First-principles data

| crystal | space group | functional | remark | ΔEf [eV/atom] |
|---|---|---|---|---|
| ordered Si0.5Sn0.5 | Pmma | r2SCAN | doubtful: it includes the strain energy of another functional's geometry | 0.53 |
| Cs2PdBr4 | P4/mmm | PET-OMAD-S (machine-learned potential) | - | -1.32 |